Calculated properties

- BiSeI (P21/m), sheet, 3 layers: HSE12 computed E_gap 2.20 eV [expt.: bulk BiSeI (Pnma): optical gap 1.32 eV (light polarised E perpendicular to c)]
- PdSn, (110) film, about 10 Å thick, with Pb for the outermost Sn: HISS computed E_gap 0.00 eV